{"compound": "tetragonal La5AsS4", "space_group": "I4/mmm", "method": "r²SCAN with the coupling to phonons", "Sommerfeld coefficient γ (r2SCAN, SOC-corrected where applicable) [mJ/(mol K²)]": 14.80}
{"compound": "tetragonal Li2La2Pr4Ga", "space_group": "I4/mmm", "method": "DFT (r2SCAN)", "shear modulus G [GPa]": 18, "elastic modulus [GPa]": 44}
{"compound": "trigonal LiMgZnPS", "space_group": "P3m1", "method": "DFT-PBEsol", "shear modulus G [GPa]": 41, "elastic modulus [GPa]": 102}
{"compound": "cubic perovskite BaSiO3", "space_group": "Pm-3m", "method": "DFT (r2SCAN)", "shear modulus G [GPa]": 138, "elastic modulus [GPa]": 338}